| Compound | Symmetry | Functional | Remark | Highest zone-center phonon frequency [cm-1] |
|---|---|---|---|---|
| orthorhombic AgMgPt2O6 | Cmmm, orthorhombic | r²SCAN | without LO-TO splitting | 697 |
| tetragonal NH4AgMoS4 | I-4, tetragonal | r²SCAN+rVV10 | has imaginary modes; without LO-TO splitting | 3362 |
| CaMnGe | P4/nmm | r²SCAN | without LO-TO splitting | 234 |
| ScAl(BO3)2 | R-3 | r²SCAN | without LO-TO splitting | 1252 |
| monoclinic Sr2SiSe4 | P21/m, monoclinic | r²SCAN+rVV10 | has imaginary modes; without LO-TO splitting | 441 |
| tetragonal Nb2RuPdSn2 | I-42d, tetragonal | r²SCAN | without LO-TO splitting | 232 |
| monoclinic BaAgScS3 | P21/m, monoclinic | r²SCAN | without LO-TO splitting | 304 |
| monoclinic Y4OsBr4 | C2/c, monoclinic | r²SCAN+rVV10 | without LO-TO splitting | 221 |
| rhombohedral Bi3AsTe3S3 | R3m, rhombohedral | r²SCAN+rVV10 | has imaginary modes; without LO-TO splitting | 247 |
| tetragonal Ag2GaAlSe4 | I-4, tetragonal | r²SCAN+rVV10 | without LO-TO splitting | 354 |
| rhombohedral CoGeF6 | R-3, rhombohedral | r²SCAN+U | without LO-TO splitting | 656 |
| orthorhombic DyGaO3 | Pnma, orthorhombic | r²SCAN | without LO-TO splitting | 680 |
| orthorhombic Cu2SnS3 | Cmc21, orthorhombic | r²SCAN | without LO-TO splitting | 358 |
| monoclinic Ba2LaWO6 | C2/m, monoclinic | r²SCAN+U | without LO-TO splitting | 781 |
| orthorhombic Sr4RhNbO8 | Cmmm, orthorhombic | r²SCAN | without LO-TO splitting | 861 |
| Sr3TeO6 | P21/c | r²SCAN | without LO-TO splitting | 708 |